- trigonal SnTiSe$_2$Te$_2$ in P3m1: r²SCAN+D3(BJ) density of states within about 0.2 eV of the Fermi level 0.271 states/eV per atom